Cu transport along the (11-24)/[1-100] symmetric tilt grain boundary in hexagonal close-packed Ru was studied in RPBE (remark: the same calculation in r2SCAN missed its lab check), where its relative energy of substitutional Cu, referenced to the most stable Cu state there equals 0.00 eV, its relative energy of the substitutional Cu–vacancy pair on Ru sites, referenced to the most stable Cu state there equals 1.33 eV and its interstitial or interstitialcy Cu defect energy, with the most stable Cu state there as zero equals 0.59 eV.

Within DFT-r2SCAN, intergranular diffusion of Cu in fcc Al along the (321)[-111] symmetric tilt CSL boundary (Σ7) (remark: this method missed its lab check) is found to have a relative energy of substitutional Cu, referenced to the most stable Cu state there of 0.00 eV, a relative energy of the substitutional Cu–vacancy pair on Al sites, referenced to the most stable Cu state there of 0.31 eV and an interstitial or interstitialcy Cu defect energy, with the most stable Cu state there as zero of 0.12 eV.